r²SCAN+rVV10 run on C4H6AgN3O3S in P-1 finished: gap slope with pressure = -16.7 meV/GPa, calculated gap slope with log volume = 0.29 eV, calculated least direct gap slope with log volume = 0.38 eV, hydrostatic bulk modulus = 17.0 GPa
r²SCAN+U run on Li4FeRuO6 in C2 finished: gap slope with pressure = -13.0 meV/GPa, calculated gap slope with log volume = 1.39 eV, calculated least direct gap slope with log volume = 1.40 eV, log moment slope with log volume = 0.14, hydrostatic bulk modulus = 107 GPa
r²SCAN+U run on CoFe(PO4)2 in P2_1/m finished: gap slope with pressure = 9.7 meV/GPa, calculated gap slope with log volume = -0.58 eV, calculated least direct gap slope with log volume = -0.58 eV, log moment slope with log volume = 0.04, hydrostatic bulk modulus = 60.2 GPa
r²SCAN+U run on NbVO4 in P2_1/c finished: gap slope with pressure = -10.6 meV/GPa, calculated gap slope with log volume = 2.33 eV, calculated least direct gap slope with log volume = 2.34 eV, log moment slope with log volume = 0.35, hydrostatic bulk modulus = 219 GPa